First-principles data

compound & space group & system & theory & remark & substitutional energy [eV] \\
\hline
Cd4 F6 O1 & P4$_2$/nmc, #137 & substitutional sulfur on the fluorine site (site 1 of 2), 1 in 24 & SevenNet-0 (machine-learned potential) & - & 3.93 \\
magnesium orthovanadate & Cmce, #64 & substitutional calcium on the magnesium site (site 2 of 2), 1 in 6 & r2SCAN & doubtful & -0.43 \\
Au1 Ge1 Zn1 & F-43m, #216 & substitutional aluminum on the zinc site, 1 in 8 & r2SCAN & doubtful & -0.46 \\
H1 Ta1 Te2 & R3m, #160 & substitutional bromine on the tellurium site (site 2 of 2), 1 in 32 & r2SCAN+D3(BJ) & doubtful & 0.53 \\
Mg3 Pt12 W1 & P4/mmm, #123 & substitutional tin on the magnesium site (site 1 of 2), 1 in 6 & r2SCAN+rVV10 & doubtful & 0.54 \\
D022 NbAl3 & I4/mmm & Ni substituting for Nb, 1 in 9 & rMS-RPBEl & doubtful: it includes the strain energy of another functional's geometry & 1.52 \\
monoclinic yttrium sesquioxide & C2/m, #12 & substitutional scandium on the yttrium site (site 1 of 3), 1 in 18 & MACE-MPA-0+D3(BJ) (machine-learned potential) & - & 0.37 \\
Nb5Si3 & Fmmm & Zn substituting for Nb (site 3 of 3), 1 in 20 & SevenNet-l3i5 (machine-learned potential) & - & 1.62 \\
Ba3 Fe2 O9 Ru1 & P-3m1, #164 & substitutional rhenium on the iron site, 1 in 4 & PBEsol & - & -2.50 \\
titanium monosulphide & P6$_3$/mmc, #194 & substitutional iron on the titanium site, 1 in 18 & r2SCAN & doubtful: the cells may be in different spin or electronic states, so their differences needn't come from the stated change & 2.16 \\
Cd3 Hg2 Mg1 Te6 & P1, #1 & substitutional indium on the mercury site (site 1 of 2), 1 in 4 & HSE06 & doubtful: it includes the strain energy of another functional's geometry & 0.43 \\
Al4 Ni1 Pt1 Ru2 & P4/mmm, #123 & substitutional lithium on the nickel site, 1 in 4 & HSE06 & doubtful: it includes the strain energy of another functional's geometry & 1.04 \\
zinc orthosilicate & I-42d, #122 & substitutional scandium on the zinc site, 1 in 8 & r2SCAN+rVV10 & - & -2.51 \\
As1 Ga4 In3 P6 & Imm2, #44 & substitutional selenium on the phosphorus site (site 3 of 6), 1 in 12 & HSE06 & doubtful: it includes the strain energy of another functional's geometry & 0.76 \\
Mg2Cd3S3Te2 & Cm & Bi substituting for S (site 2 of 3), 1 in 9 & HSE06 & doubtful: it includes the strain energy of another functional's geometry & 2.96 \\
AlB2-type YB2 & P6/mmm & F substituting for B, 1 in 36 & HSE06 & - & -0.77 \\